Computed values

[PET-OMat-S (machine-learned potential)] orthorhombic Ir5Si3 (Cmmm): compression modulus = 269 GPa
[PET-OMat-S (machine-learned potential)] monoclinic Pr2Ru2Al2C (C2/m): compression modulus = 88 GPa
[PET-OMat-S (machine-learned potential)] monoclinic TiMo4Ru (C2/m): compression modulus = 223 GPa
[PET-OMat-S (machine-learned potential)] cubic TiPdNiGa (F-43m): compression modulus = 156 GPa
[PET-MAD-S 1.6 (machine-learned potential)] Hf3Sn (Pm-3n), on the lattice of Nb3Sn: compression modulus = 172 GPa
[DFT-r2SCAN] tetragonal strontium indium sulfide (I422): compression modulus = 35 GPa
[DFT-PBEsol] PbHg2SeTe2 (I4/mmm): compression modulus = 54 GPa
[SevenNet-0 (machine-learned potential)] rhombohedral ordered Mg0.5Zn0.5Se (R3m): compression modulus = 51 GPa
[DFT-r2SCAN] tetragonal SrWNiAs2 (I-4m2): compression modulus = 80 GPa
[PET-OMat-S (machine-learned potential)] Fe7Co5MnNi (P4mm): compression modulus = 177 GPa
[EAM (force field)] cubic TaPd (Pm-3m) (remark: doubtful: the cell is unstable against strain in DFT): compression modulus = 211 GPa
[PET-OMAD-S (machine-learned potential)] trigonal GaAlPSb (P3m1): compression modulus = 60 GPa